r²SCAN-D4/SMD//B3LYP-D4 gives Ge–O bond cleavage in Ge(OH)F₂-OSiH₃ (a cluster model of SiGe oxide) by H₃PO₄ in aqueous solution (3 additional explicit H₂O, etchant at 1 mol L⁻¹, associative reaction path) (remark: this method missed its lab check; the change with temperature is unreliable) a log10 of the Eyring rate per bond in s⁻¹ (80 °C, 1 mol/L of etchant) of 7.5 and a log10 of the Eyring rate per bond in s⁻¹ (160 °C, 1 mol/L of etchant) of 8.5. RPBE on r²SCAN+rVV10 geometries gives (001)-oriented polar orthorhombic HfO₂ (space group Pca2_1) between short-circuited (110)-oriented molybdenum electrodes (8 cation planes thick, bcc Mo strained to fit the film, abrupt single-domain model, polarization counted from cubic fluorite, with 1/2 O added for each outermost cation at its top interface, polarized toward the top interface) (remark: not checked against measurements) an out-of-plane electric field in the film (negative if it opposes the polarization) of -0.8 MV/cm. DD-PBE0 on HSE06 geometries gives Nb(Si) in beta-Si₃N₄ (space group P6₃/m) (charge -1, spin 1, about Cs symmetry, nucleus: Nb with 5 N at 1.96 to 2.60 Å, part of the defect and with the most spin) (remark: transition-metal guests' couplings missed their lab check; much of the isotropic part may be the PAW potential's error; the PAW potential put a test molecule's isotropic part far off; the orbital term is left out, and may be large) an isotropic ⁹³Nb hyperfine coupling a of -193 MHz. DD-r²SCAN predicts that the (B(Si) + Ti(Hf)) complex in HfSiO₄ (space group I4₁/amd) (ground-state structure at each charge state q) (remark: the pair may not be bound; the supercell may bias an open shell's anisotropy; not checked against measurements) has a slope of the formation energy with tensile biaxial strain in the (001) plane (charge -3, Fermi level at the valence band top) of -36 meV/%, a slope of the formation energy with tensile strain under uniaxial stress along [100] (charge -3, Fermi level at the valence band top, minimum over orientations) of -38 meV/% and a slope of the formation energy with tensile strain under uniaxial stress along [100] (charge -3, Fermi level at the valence band top, maximum over orientations) of 5 meV/%. B3LYP-D4/C-PCM predicts that the first intermediate in the aqueous cleavage of the Si-Si bond of SiH(OSiH3)(SiH3)-SiH3 (a cluster model of silicon's native oxide) by F⁻ with NH4⁺ (3 further explicit waters, etchant at 1 mol/L, its parts already together, associative path; at this point: adduct) has a Si-Si distance (bond to the leaving group) of 2.352 Å, a Si-F distance (new bond) of 1.857 Å and an angle between the new bond and the bond to the leaving group of 87 degrees. r²SCAN gives an O atom (bonded to 2 Ga and 1 Zn; 3.16 Å from the defect) at an O vacancy (charge +2; the missing O was bonded to 2 Ga and 1 Zn; nearest metals Ga at 2.0 Å, Ga at 2.4 Å, Zn at 2.9 Å, Ga at 3.0 Å and Zn at 3.7 Å) in amorphous oxide of Ga and Zn in the atomic ratio 2:1 (remark: such values missed their lab check; a learned potential made the glass; includes a lasting rearrangement of the glass) a quadrupole coupling C_Q of ¹⁷O of 5.78 MHz and a field-gradient asymmetry η of 0.53. optB88-vdW//rev-vdW-DF2 predicts that the reaction Ru(dmpd)2* → Ru(dmpd)* + dmpd* on Ru(0001) precovered with 1.3 dmpd per nm² (1.59 nm² cell, dmpd: 2,4-dimethylpentadienyl) (remark: the same calculation in rev-vdW-DF2 missed its lab check on clean surfaces' barriers; the clean surface's value is doubtful; the clean surface was searched harder than the layer; the saddle is mainly another motion than the bond's breaking; it binds differently on the clean surface) has an energy of the transition state less that on the clean surface, both relative to the gas of 1.07 eV. HSE06 gives the (Au(Si) + Feᵢ) complex in diamond cubic Si (defect charge +1, total spin 1, approximate point group Cs) (remark: may be spin-contaminated) a net spin on all the Au atoms of -0.19 electrons, a net spin on all the Fe atoms of 2.88 electrons and a net spin on all the Si atoms of -0.69 electrons.